HfZr2GeO8 (P-4m2); MACE-MPA-0+D3(BJ) (machine-learned potential); formation energy per atom: -3.06 eV/atom
CdGeS3 (R3m); rev-vdW-DF2 (remark: doubtful: it relaxed to a cell whose proportions differ from the given one's by over 8%); formation energy per atom: -0.32 eV/atom
CoNi3Ge2Si2 (Pm); GGA-PBE (remark: doubtful: it includes the strain energy of another functional's geometry); formation energy per atom: -0.39 eV/atom
Y4SbO4Cl (P2/m); MACE-MPA-0 (machine-learned potential); formation energy per atom: -2.97 eV/atom